[DD-PBE0 on HSE06 geometries] wurtzite gallium nitride, Mg_Ga-Mn_Ga associate, charge 0, spin 3/2, about Cs symmetry, nucleus: Ga with 4 N at 1.94 to 1.95 Å, 3.22 Å from the atom with the most spin, mean of 2 alike (remark: the isotropic part lacks core polarization): ⁶⁹Ga isotropic hyperfine coupling = 19.8 MHz, axial hyperfine coupling constant b of ⁶⁹Ga (with A∥ = a + 2b) = 1.68 MHz